{"compound": "C3H9Br2IO", "space_group": "C2/c, monoclinic", "method": "DFT-PBEsol", "⟨d_NN⟩ (O site, 3-fold coordination) [Å]": 1.468}
{"compound": "HfSbO4", "space_group": "C2/m", "method": "r²SCAN+D3(BJ)", "⟨d_NN⟩ (O site, 3-fold coordination) [Å]": 2.117}